Simulation summary

Pd$_{3}$Pt$_{2}$Ag$_{3}$ (#71)
functional: r2SCAN
ε$_{2}$ at 0.5 eV excluding the intraband (Drude) term: 85
ε$_{2}$ at 0.75 eV excluding the intraband (Drude) term: 54
ε$_{2}$ at 1 eV excluding the intraband (Drude) term: 38
ε$_{2}$ at 1.25 eV excluding the intraband (Drude) term: 32
ε$_{2}$ at 1.5 eV excluding the intraband (Drude) term: 25
ε$_{2}$ at 2 eV excluding the intraband (Drude) term: 17

CuInSn$_{2}$ (#160)
functional: r2SCAN
ε$_{2}$ at 0.5 eV excluding the intraband (Drude) term: 76
ε$_{2}$ at 0.75 eV excluding the intraband (Drude) term: 92
ε$_{2}$ at 1 eV excluding the intraband (Drude) term: 78
ε$_{2}$ at 1.25 eV excluding the intraband (Drude) term: 49
ε$_{2}$ at 1.5 eV excluding the intraband (Drude) term: 31
ε$_{2}$ at 2 eV excluding the intraband (Drude) term: 19

La$_{2}$Pt$_{4}$CuZn$_{3}$ (#115)
functional: r2SCAN
ε$_{2}$ at 0.5 eV excluding the intraband (Drude) term: 54
ε$_{2}$ at 0.75 eV excluding the intraband (Drude) term: 54
ε$_{2}$ at 1 eV excluding the intraband (Drude) term: 49
ε$_{2}$ at 1.25 eV excluding the intraband (Drude) term: 32
ε$_{2}$ at 1.5 eV excluding the intraband (Drude) term: 22
ε$_{2}$ at 2 eV excluding the intraband (Drude) term: 14

NiRhSi$_{2}$ (#99)
functional: r2SCAN
ε$_{2}$ at 0.5 eV excluding the intraband (Drude) term: 3.0
ε$_{2}$ at 0.75 eV excluding the intraband (Drude) term: 7.5
ε$_{2}$ at 1 eV excluding the intraband (Drude) term: 12
ε$_{2}$ at 1.25 eV excluding the intraband (Drude) term: 21
ε$_{2}$ at 1.5 eV excluding the intraband (Drude) term: 17
ε$_{2}$ at 2 eV excluding the intraband (Drude) term: 21

Hf$_{2}$Rh$_{2}$Cu$_{2}$InAl (#115)
functional: r2SCAN
ε$_{2}$ at 3 eV excluding the intraband (Drude) term: 16
ε$_{2}$ at 5 eV excluding the intraband (Drude) term: 15

CaAu$_{3}$Ge$_{2}$ (#12)
functional: r2SCAN
ε$_{2}$ at 3 eV excluding the intraband (Drude) term: 11
ε$_{2}$ at 5 eV excluding the intraband (Drude) term: 6.3

Zr$_{2}$MoNi (#123)
functional: r2SCAN
ε$_{2}$ at 0.5 eV excluding the intraband (Drude) term: 75
ε$_{2}$ at 0.75 eV excluding the intraband (Drude) term: 66
ε$_{2}$ at 1 eV excluding the intraband (Drude) term: 52
ε$_{2}$ at 1.25 eV excluding the intraband (Drude) term: 34
ε$_{2}$ at 1.5 eV excluding the intraband (Drude) term: 30
ε$_{2}$ at 2 eV excluding the intraband (Drude) term: 23

Ir$_{2}$SnP (#14)
functional: r2SCAN
ε$_{2}$ at 0.5 eV excluding the intraband (Drude) term: 32
ε$_{2}$ at 0.75 eV excluding the intraband (Drude) term: 28
ε$_{2}$ at 1 eV excluding the intraband (Drude) term: 28
ε$_{2}$ at 1.25 eV excluding the intraband (Drude) term: 28
ε$_{2}$ at 1.5 eV excluding the intraband (Drude) term: 25
ε$_{2}$ at 2 eV excluding the intraband (Drude) term: 23

T2-phase Ta$_{5}$GeB$_{2}$
functional: r2SCAN
ε$_{2}$ at 3 eV excluding the intraband (Drude) term: 15
ε$_{2}$ at 5 eV excluding the intraband (Drude) term: 12

Zr$_{7}$Co$_{3}$ (#186)
functional: r2SCAN
ε$_{2}$ at 0.5 eV excluding the intraband (Drude) term: 129
ε$_{2}$ at 0.75 eV excluding the intraband (Drude) term: 76
ε$_{2}$ at 1 eV excluding the intraband (Drude) term: 47
ε$_{2}$ at 1.25 eV excluding the intraband (Drude) term: 35
ε$_{2}$ at 1.5 eV excluding the intraband (Drude) term: 31
ε$_{2}$ at 2 eV excluding the intraband (Drude) term: 27

Zr$_{2}$Pd$_{2}$CuAgIn$_{2}$ (#115)
functional: r2SCAN
ε$_{2}$ at 3 eV excluding the intraband (Drude) term: 11
ε$_{2}$ at 5 eV excluding the intraband (Drude) term: 12

Pr$_{2}$Bi (#139)
functional: r²SCAN+rVV10
ε$_{2}$ at 0.5 eV excluding the intraband (Drude) term: 35
ε$_{2}$ at 0.75 eV excluding the intraband (Drude) term: 24
ε$_{2}$ at 1 eV excluding the intraband (Drude) term: 23
ε$_{2}$ at 1.25 eV excluding the intraband (Drude) term: 17
ε$_{2}$ at 1.5 eV excluding the intraband (Drude) term: 15
ε$_{2}$ at 2 eV excluding the intraband (Drude) term: 13